DFT results

1. HfMo$_{3}$N$_{4}$ (space group P4/mmm, no. 123): PW91 N(E$_{F}$) 0.670 states/eV per atom
2. ZrNbN$_{2}$ (space group P3m1, no. 156): r2SCAN meta-GGA N(E$_{F}$) 0.747 states/eV per atom, avg. Fermi velocity v$_{F}$ 2.818 10⁵ m/s